Formula	Space group	Method	Calculated minimum direct band gap [eV]
ordered CsAcSe0.5S1.5	Pm	DD-RSH-CAM	4.262